Simulation summary

Within MS1, Sc on the Fe site (next to 8 Fe) in D03 GaFe3 (on 1 of 24 sublattice sites) (remark: doubtful: it includes the strain energy of another functional's geometry) is found to have a substitution energy E_sub of -0.1 eV.